First-principles data

Compound & Case & Functional & Remark & Initial-state contribution to the defect-induced O 1s binding-energy shift ΔE_B of an individual atom 2.5 Å from the defect center (algebraically higher of 2 distinct shifts at that distance) [eV] & Initial-state shift in the 1s binding energy of one oxygen atom caused by the defect centered 2.6 Å away [eV] & Initial-state shift in the 1s binding energy of one oxygen atom caused by the defect centered 2.7 Å away [eV] & Initial-state shift in the 1s binding energy of one oxygen atom caused by the defect centered 3.3 Å away [eV] & Initial-state shift in the 2p binding energy of one silicon atom caused by the defect centered 3.5 Å away [eV] & Defect-induced Si 2p BE shift without final-state effects (mean of 2 atoms 3.6 Å from the defect center) [eV] \\
\hline
SiO₂/Si(111) & O vacancy (charge 0; 5.1 Å into the amorphous SiO2 from the interface; nearest its centre are Si at 1.3 Å, Si at 1.4 Å and O at 2.3 Å) in a stack & PBEsol on HSE06 geometries & atoms' shifts narrowly missed their lab check; one small model of the interface & 0.04 & -0.04 & 0.22 & 0.12 & 0.11 & 0.10 \\